Computed values

1. CdGePSb (No. 24), on the lattice of CdGePAs: TASK calculated smallest direct gap 1.049 eV